1. gas-phase reaction cyclo[CH2CHCHCH2CHCHCHCH] → cyclo[CHCHCHCHCHCHCHCH] + H2: optB88-vdW//PBE0-D3(BJ) (remark: the same calculation in ωB97M-V missed its lab check on main-group barriers) activation enthalpy ΔH‡ at 298 K, one step 247.5 kJ/mol
2. BH2OC(CF3)(CHC(CF3)(O))/Ir(211): detailed balance with unit sticking on r2SCAN+rVV10//rev-vdW-DF2 (remark: the same calculation in rev-vdW-DF2 missed its lab check on binding energies; a bond is so stretched that an adsorbate may be little more than its pieces; some starts fell apart, so it may be short-lived) log10(k_d/s⁻¹) for desorption at 200 °C -18.3, log10(k_d/s⁻¹) for desorption at 300 °C -11.9, log10(k_d/s⁻¹) for desorption at 400 °C -7.5
3. gas-phase reaction Si(CH3)2(N(CH3)2)2 + cyclo[CH2SiH2CH2SiH2] → Si(CH3)2(N(CH3)2)(CH2SiH2CH2SiH2N(CH3)2), second reactant: a molecular model of a carbosilane ring of two Si; surface modeled: a low-k organosilicate: transition-state theory with Eckart tunneling on ωB97M-V//ωB97X-D3(BJ) (remark: not checked against measurements) common logarithm of the high-pressure limiting rate coefficient in cm³ molecule⁻¹ s⁻¹ at 100 °C -38.4, common logarithm of the high-pressure limiting rate coefficient in cm³ molecule⁻¹ s⁻¹ at 200 °C -33.9, common logarithm of the high-pressure limiting rate coefficient in cm³ molecule⁻¹ s⁻¹ at 300 °C -30.9, common logarithm of the high-pressure limiting rate coefficient in cm³ molecule⁻¹ s⁻¹ at 400 °C -28.8
4. 1L-SnS (SnS-type), at -2% strain along the zigzag axis with the other axis held, in a form with no polar shift, on the polar form's lattice: LDA (remark: not checked against measurements) energy difference ΔE relative to the polar phase 1.08 meV per 4-atom cell
5. amorphous SiO2 with 4.1 OH/nm², reaction O-[C5H13O2Si]* + HfCp(NMe2)3 → O-Hf(C5H5)(NMe2)2* + [C5H13O2Si]NMe2 (HfCp(NMe2)3 = (cyclopentadienyl)tris(dimethylamido)hafnium) at a full inhibitor layer of trimethoxy(propyl)silane (bound by Si(nPr)(OMe)3 + H* → SiC5H13O2* + CH4O; 2.8 per nm²), less one molecule per cell,, 1.45 nm² cell: HSE06-D3(BJ)//r2SCAN+rVV10 (remark: not checked against measurements; one patch of a glass that a learned potential made; the separated products may be too high; the slab has a lower form) ΔE, separated reactants → separated products 0.01 eV
6. Sb (single atom) / free-standing pristine 1L 1T-HfSe2: r2SCAN+rVV10 (remark: not checked against measurements; may not be converged) penetration barrier through the sheet from the landing site 2.77 eV
7. amorphous-phase AlF3, ligand transfer F* + SiCl2(CH3)2 → Cl* + SiFCl(CH3)2, which hands Cl to a top Al atom (originally bonded to 5 F), 1.39 nm² cell: HSE06-D3(BJ)//r2SCAN+rVV10 (remark: r2SCAN+rVV10 missed its lab check on barriers; a higher saddle may lie on the way; one site of one small amorphous model; the barrier may be largely the molecule's release from another site) E_a from the adsorbed state 1.43 eV, transition state energy with respect to the separated reactants 0.31 eV, reverse barrier from the adsorbed products 0.84 eV
8. orthorhombic Ru2Si (space group Pnma), 0.2 at.% excess Ru: RPBE + transition-state theory with r2SCAN vibrations (remark: the same calculation in r2SCAN missed its lab check on diffusion in compounds; a lower path may exist) E_a of the net-transport (non-tracer) diffusivity of Ru along b at 300 °C 3.12 eV, base-10 logarithm of the net-transport diffusion coefficient of ruthenium along [010], as distinct from its tracer value, in cm²/s at 100 °C -41.8, base-10 logarithm of the net-transport diffusion coefficient of ruthenium along [010], as distinct from its tracer value, in cm²/s at 300 °C -27.2, base-10 logarithm of the net-transport diffusion coefficient of ruthenium along [010], as distinct from its tracer value, in cm²/s at 400 °C -23.1
9. reaction AlH2(iPr-amd)* → AlH2* + iPr-amd* on Al-terminated θ-CuAl2(001), iPr-amd: N,N'-diisopropylacetamidinate: r2SCAN+rVV10//rev-vdW-DF2 (remark: this method puts whole depositions too far uphill) ΔE_r (each adsorbed species calculated separately) 0.35 eV
10. isolated Cu adatom on graphene, unreacted with the surface: r2SCAN+rVV10 (remark: this method missed its lab check) −E_ads, relative to the free atom (positive for stable adsorption) 0.62 eV
11. Rh + Os system (two neutral atoms in free space), lowest electronic state found, spin-unrestricted: scalar-relativistic PBE0 (remark: unlike r2SCAN's) excess of α over β electrons at an interatomic distance of 0.8 Å 5, excess of α over β electrons at an interatomic distance of 1.8 Å 1
12. tin interstitial in amorphous Si3N4, charge 0, mean over cells: r²SCAN (remark: not checked against measurements; a learned potential made the glass; the guest binds to a flaw of the glass in some cells; may be too low, as a lower state was found; an electronic state is unsure; a lower path may be missing) E_m (10 Å, from lowest-energy site) 6.03 eV
13. O at the Σ11 (332)[1-10] STGB in fcc Cu, interstitial, 0.83 solute atoms per nm²: r²SCAN minimum O-Cu distance 2.08 Å, Bader charge of the O solute -1.12 e, Δδ_n (normal expansion, relative to clean GB) 0.02 Å
14. low-density amorphous InGaZnO4 (4.75 g/cm³), O atom (bonded to 2 In, 1 Ga and 1 Zn; 3.48 Å from the defect) at interstitial H (charge -1; as H on metal; nearest metals In at 1.9 Å, In at 1.9 Å, Ga at 3.2 Å, Ga at 3.2 Å and Zn at 3.3 Å): r²SCAN (remark: such values missed their lab check; a learned potential made the glass; usually not the lowest form at this charge; includes a lasting rearrangement of the glass) nuclear quadrupole coupling constant C_Q of ¹⁷O -2.22 MHz, asymmetry parameter η of the electric field gradient tensor 0.46
15. an isolated pair of neutral Na and Se atoms, lowest electronic state found, relative to the separate atoms: scalar-relativistic PBE0 (remark: not checked against measurements) pair potential V(r) at r = 0.5 Å 762.3 eV, pair potential V(r) at r = 0.6 Å 447.8 eV, pair potential V(r) at r = 0.7 Å 264.4 eV, pair potential V(r) at r = 0.8 Å 156.5 eV, pair potential V(r) at r = 0.9 Å 95.39 eV, pair potential V(r) at r = 1 Å 60.33 eV
16. a-InGaO (In:Ga = 1:2), O atom (bonded to 2 In and 1 Ga; 3.90 Å from the defect) at interstitial H (charge -1; as a hydroxyl; nearest metals In at 2.6 Å, In at 2.8 Å, Ga at 2.9 Å, Ga at 3.0 Å and Ga at 3.4 Å): LAK on r2SCAN geometries (remark: such values missed their lab check; a learned potential made the glass; metals trap two of the electrons, and in HSE06 such forms are almost never as stable as charge +1) nuclear quadrupole coupling constant C_Q of ¹⁷O 5.21 MHz